{"formula": "AgSnAsTe3", "sg": "P2_1/m, No. 11", "case": "free holes", "xc": "r2SCAN with spin–orbit coupling", "remark": "The undoped crystal's own electrons and holes change the coefficient by 10 μV/K or more up to 10¹⁹ per cm³ at 600 K and up to 10²⁰ at 900 K, and the second set's often at heavier doping and lower temperature too. Those values, of which some even have their sign reversed, hang on the gap, and on giving electrons and holes the same relaxation time. r2SCAN usually makes a gap too narrow. HSE06 gives these bands a gap of 0.54 eV", "thermoelectric power (TEP) at 900 K with doping of 1e+18 per cubic centimetre [uV/K]": -101, "thermoelectric power (TEP) at 900 K with doping of 1e+19 per cubic centimetre [uV/K]": -54, "thermoelectric power (TEP) at 900 K with doping of 1e+20 per cubic centimetre [uV/K]": 202, "thermoelectric power (TEP) at 900 K with doping of 1e+21 per cubic centimetre [uV/K]": 115}
{"formula": "C3H4AgN3", "sg": "Pna2_1, No. 33", "case": "free holes", "xc": "HSE06 with spin–orbit coupling", "maximum power factor per unit relaxation time (PF/τ) at 300 K [×10¹⁰ W/(m K² s)]": 9.2, "maximum power factor per unit relaxation time (PF/τ) at 600 K [×10¹⁰ W/(m K² s)]": 8.7, "maximum power factor per unit relaxation time (PF/τ) at 900 K [×10¹⁰ W/(m K² s)]": 8.4}